Computed values

At the r²SCAN level, monoclinic La₆Ge₂C (P2₁/c, No. 14) shows a formation energy per atom of -0.57 eV/atom.
According to r²SCAN+U, monoclinic Li₄CoIrO₆ (C2, No. 5) has a formation energy per atom of -1.70 eV/atom.